{"compound": "V_S + F near the interface of amorphous HfO2 on single-layer MoS2", "system": "distance to interface 1 = 1.5 Å, in 1L-MoS2", "method": "HSE06+D3(BJ)", "remark": "one site in one model; this method missed its lab check", "isotropic Mo-95 hyperfine coupling of the atom with the most spin (charge state 0) [MHz]": 57.6}